crystal, space group, system, functional, remark, result
bixbyite yttrium sesquioxide, -, "interstitial Li (Li_i) diffusion, charge state +1", HSE06, this method missed its lab check, migration energy Em for 3D transport 0.87 eV
zinc-blende aluminium arsenide, -, "interstitial Au (Au_i) diffusion, charge state -1", HSE06, -, migration energy Em for 3D transport 0.78 eV
monoclinic zirconium(IV) oxide, -, "interstitial H (H_i) diffusion, charge state +1", RPA+ on HSE06's orbitals, this method missed its lab check, migration energy within the (1 0 0) plane 0.52 eV
BaSr3Ti4O12, "I4mm, no. 107", "vacancy-mediated O self-diffusion, ion charge: -2, path: the easiest", HSE06 on a learned potential's paths, -, activation barrier for hopping 0.42 eV
garnet Y3Al5O12, "Ia-3d, no. 230", "interstitial B (B_i) diffusion, charge state +3", HSE06, -, migration barrier for 3D percolation 1.25 eV
rutile tin(IV) oxide, -, "interstitial vanadium diffusion, charge state +3, unpaired electrons: 2", CCSD(T) embedded in RPA+, this method missed its lab check, migration barrier along [0 0 1] 0.89 eV
fluorite-type nickel disilicide, "Fm-3m, no. 225", In–vacancy pair moving on the Ni sublattice, r2SCAN, "In r2SCAN the search met a form with two or more host atoms on other elements' sites, 3.3 eV under the path's top", migration barrier for 3D percolation 3.83 eV
zinc-blende boron nitride, -, "interstitial In (In_i) diffusion, charge state +3", RPA+ on HSE06's orbitals, "In r2SCAN a form with the displaced host atom further from the guest, or the host further rearranged, lies up to 0.3 eV below the lowest compact form; this method missed its lab check", migration energy Em for 3D transport 4.90 eV